Computed values

Formula	Symmetry	Method	Result
ZnPd2La2	P4/mbm	r2SCAN meta-GGA	ratio of absorption cross-section to particle volume for a small sphere suspended in water at wavelengths of 400 to 700 nm 22 μm²/μm³; ratio of absorption cross-section to particle volume for a small sphere suspended in water at wavelengths of 700 to 1350 nm 5.5 μm²/μm³
Cu3Pt	I4/mmm	r2SCAN meta-GGA	bare conduction-electron plasma energy Ep 5.52 eV; smallest eigenvalue of the unscreened plasma frequency tensor 5.35 eV; LSPR quality factor −ε′/ε″ (λ = 633 nm) 0.62; solar-weighted absorptance of an optically thick sample 31 %; VLT (10 nm film) 25 %; hyperbolic bandwidth 0.00 eV
Ti3NbNi12	P4/mmm	r2SCAN meta-GGA	bare conduction-electron plasma energy Ep 2.61 eV; smallest eigenvalue of the unscreened plasma frequency tensor 1.99 eV; lowest plasmon energy 13.38 eV; solar-weighted absorptance of an optically thick sample 37 %; VLT (10 nm film) 9 %; hyperbolic bandwidth 0.00 eV
Ga3Ir2Y2	C2/m	r2SCAN meta-GGA	ρλ figure of merit along the worst transport axis 20.4 ×10⁻¹⁶ Ω m²
Na2KPOS3	Cm	r2SCAN meta-GGA	energy separation between the two highest valence bands 0.41 eV
ZnZr4Sc5	P4/mmm	r2SCAN meta-GGA	average partial charge on scandium by Bader partitioning 1.12 e; average partial charge on zirconium by Bader partitioning -1.02 e; average partial charge on zinc by Bader partitioning -1.50 e
In5MnCa	P4/mmm	r2SCAN meta-GGA	ρλ figure of merit along the worst transport axis 19.0 ×10⁻¹⁶ Ω m²; degree of spin polarization of the current 11 %
Ag2Cu7	I4/mmm	r2SCAN meta-GGA	lightness (L*) 87; a* coordinate in CIELAB color space 2; CIELAB b* 6; CIE 1976 a,b chroma 7
AuBa2P	R-3m	r2SCAN+rVV10	effective mass of electrons 0.35 m_0
Ba5Ga6F2	P-3c1	r2SCAN shifted to the HSE06 gap	calculated absorption onset relative to the band gap 0.35 eV; threshold energy for direct absorption of 10 per micrometer 1.41 eV; absorption coefficient at 589 nm from direct transitions 39 per μm; limiting efficiency of a 0.5-micrometre-thick solar cell based on the direct absorption spectrum 21.4 %
Cu3ScS3	R-3	r2SCAN meta-GGA	hole effective mass mh* in the (001) plane 0.53 m_0; hole eff. mass (c direction) 1.3 m_0
Zn3Ni2Si	Fd-3m	r2SCAN meta-GGA	nickel 3d density of states at the Fermi energy per eV per nickel atom 0.34; zinc 3d density of states at the Fermi energy per eV per zinc atom 0.008; silicon 3p density of states at the Fermi energy per eV per silicon atom 0.37
Mn2VHf	Fm-3m	r2SCAN meta-GGA	magnitude of the Hf spin magnetic moment with spin-orbit coupling 0.30 μB; magnitude of the V spin magnetic moment with spin-orbit coupling 2.27 μB; magnitude of the Mn spin magnetic moment with spin-orbit coupling 3.07 μB; net spin magnetic moment including spin–orbit interaction 2.76 μB per formula unit
SrMg11Pd	C2/m	r2SCAN meta-GGA	ρλ figure of merit along the worst transport axis 15.7 ×10⁻¹⁶ Ω m²
PdCo2V	R-3m	r2SCAN meta-GGA	vanadium 3d density of states at the Fermi energy per eV per vanadium atom 0.66; cobalt 3d density of states at the Fermi energy per eV per cobalt atom 0.54; palladium 4d density of states at the Fermi energy per eV per palladium atom 0.27
MnPbK2Cl6	C2/m	r2SCAN+U+rVV10	magnitude of the Mn spin magnetic moment with spin-orbit coupling 4.48 μB
MnBi12O20	C2	r2SCAN+U	stiffness coefficient c11 87.9 GPa; stiffness coefficient c12 19.6 GPa; stiffness coefficient c13 50.4 GPa; stiffness coefficient c22 108 GPa; stiffness coefficient c23 34.0 GPa; stiffness coefficient c33 104 GPa
AcSr2KTe4	P2/m	r2SCAN+rVV10 shifted to the HSE06 gap	n(589 nm) at 40° from c 2.55; refractive index nb at 589 nm 2.58; principal refractive index at 589 nm (21° from a) 2.65
CaNb2O6 (calcium metaniobate)	Pbcn	r2SCAN meta-GGA	average partial charge on calcium by Bader partitioning 1.65 e; average partial charge on niobium by Bader partitioning 2.84 e; average partial charge on oxygen by Bader partitioning -1.22 e
GdK3Br3Cl3	R3	r2SCAN+rVV10 shifted to the HSE06 gap	static index of refraction (electronic only) 1.59; high-frequency relative permittivity 2.53; refractive index at a wavelength of 589 nm 1.61; double refraction at long wavelengths 0.006; birefringence at a wavelength of 589 nm 0.006; V-number 49
AuPd3Zr2	P4mm	r2SCAN meta-GGA	bare conduction-electron plasma energy Ep 4.02 eV; smallest eigenvalue of the unscreened plasma frequency tensor 3.46 eV; lowest plasmon energy 11.29 eV; solar-weighted absorptance of an optically thick sample 52 %; VLT (10 nm film) 31 %; hyperbolic bandwidth 0.00 eV
Pt2PdGe	Fmmm	r2SCAN meta-GGA	volumetric mass density 15.7 g/cm^3
AlAu4Li3	I4/mmm	r2SCAN meta-GGA	Au 5d PDOS per atom integrated over occupied states 9.8; centroid of the occupied Au 5d PDOS (EF = 0) -4.87 eV; Al 3p PDOS per atom integrated over occupied states 2.6; centroid of the occupied Al 3p PDOS (EF = 0) -4.05 eV
SnPtPr	P-62m	r2SCAN meta-GGA	average Bader volume of Pr 20.1 Å³; average Bader volume of Pt 26.7 Å³; average Bader volume of Sn 23.3 Å³